We ran LAK on r2SCAN geometries on an O atom (bonded to 2 Ga and 1 Zn at 1.86 to 1.97 Å) in melt-quenched amorphous InGaZnO4 (quench rate 270 K/ps) (pristine structure from quench run 4) (remark: such values missed their lab check; a learned potential made the glass) and found that its ¹⁷O C_Q is 4.35 MHz.
When an O atom (bonded to 1 In and 2 Ga at 1.84 to 2.14 Å) in amorphous In-Ga-Zn oxide (In:Ga:Zn = 2:2:1) (defect-free, quenched sample 8) is calculated with LAK on r2SCAN geometries (remark: such values missed their lab check; a learned potential made the glass), the ¹⁷O C_Q is 5.98 MHz.
When an O atom (bonded to 4 In; 3.93 Å from the defect) at an O vacancy (charge +2; the missing O was bonded to 2 In and 2 Zn; nearest metals Zn at 2.3 Å, In at 2.5 Å, In at 2.7 Å, Zn at 3.1 Å and Zn at 3.2 Å) in amorphous In-Zn oxide (In:Zn = 1:1) is calculated with HSE06 on r2SCAN geometries (remark: such values missed their lab check; a learned potential made the glass), the ¹⁷O C_Q is 1.52 MHz.
When an O atom (bonded to 4 Zn at 1.94 to 2.02 Å) in non-crystalline In–Ga–Zn oxide with [In]:[Ga]:[Zn] = 1:3:6 (pristine structure from quench run 4) is calculated with LAK on r2SCAN geometries (remark: such values missed their lab check; a learned potential made the glass), the ¹⁷O C_Q is -2.12 MHz.
When an O atom (bonded to 4 In; 2.75 Å from the defect) at an O vacancy holding one H (charge -1; as H on metal; the missing O was bonded to 3 In and 1 Zn; nearest metals In at 1.7 Å, In at 2.1 Å, In at 2.5 Å, In at 2.7 Å and Zn at 3.7 Å) in amorphous In-Ga-Zn oxide (In:Ga:Zn = 3:1:2) is calculated with LAK on r2SCAN geometries (remark: such values missed their lab check; a learned potential made the glass; it may ionize in a larger cell; metals trap two of the electrons, and in HSE06 such forms are almost never as stable as charge +1), the ¹⁷O C_Q is 2.55 MHz.